According to HSE06, Li₃Lu₅O₉ (Pc) has an energy of formation of -3.18 eV per atom.

At the r2SCAN level, Mn₂CuZn (Fm3̄m) shows a volume of 13.6 Å³ per atom.

At the r2SCAN+rVV10 level, NaNi2GeO6 (P1) shows an energy of formation of -1.46 eV per atom.

At the r2SCANh level, Fr2TiSi3O9 (P63/m) shows a calculated band gap of 4.50 eV.

According to r2SCAN, PbPt₂O₆ (Pmn2₁) has an energy of formation of -0.70 eV per atom.

At the r2SCAN level, Rb₃Sr₂Pd₁₀Tl₅ (C2/m) shows a calculated band gap of 0.00 eV.

At the r2SCAN+U level, CaNi₂Cl₆ (Fddd) shows a net moment of 0.44 μB per atom.

At the LDA against the same mixture level, Pb2MoO5 (C2/m) (compare: mixture) shows an energy in LDA above the mixture of its competing phases of 16 meV per atom.

At the r2SCAN level, Sr₂CuNiO₄ (P4/mmm) shows a largest atomic moment of 0.51 μB and a magnetisation of 0.00 T.

At the r2SCAN level, KAlSiS₄ (I4̄) shows a density of 2.01 g/cm³, an energy above competing phases of -30 meV/atom and a cohesive energy of 4.22 eV/atom.

At the HSEsol level, BaPb₂F₆ (P31c) shows a calculated band gap of 5.73 eV.

At the r2SCAN level, KCl₂ (R3̄m) shows a density of 1.73 g/cm³, an energy above competing phases of 52 meV/atom and a cohesive energy of 2.64 eV/atom.

At the r2SCAN+U level, PbFe₄O₂F₁₀ (Amm2) shows a net moment of 0.00 μB per atom.

According to r2SCAN, Co4BP (P-6) has a largest atomic moment of 1.35 μB, a magnetisation of 0.83 T, a size of the spin polarisation at Fermi level of 11 % and a lead of parallel spins over the best other order of 64 meV per magnetic atom.

According to r2SCAN, LiLaSnP2 (P21/m) has a density of 4.74 g/cm³, an energy above competing phases of 58 meV/atom, a cohesive energy of 4.02 eV/atom and a states at Fermi level of 0.10 per eV per atom.

According to r2SCAN+rVV10, Fr₂CdSnPo₄ (C2) has a net moment of 0.00 μB per atom.